DFT results

H-covered Al(110) at a coverage of 26.7 H atoms/nm², starting from the clean surface, simulation cell with a 0.90 nm² cross-section parallel to the surface; r²SCAN+rVV10 (remark: a rebuilt layer, which a real surface needn't reach; from a provisional projection); average back-bond ICOHP to Al before surface modification (bonds that stay intact, surface Al that receives 1 added H) -1.66 eV; ICOHP_avg,after of retained Al–Al back bonds for surface Al coordinated by 1 added H -2.13 eV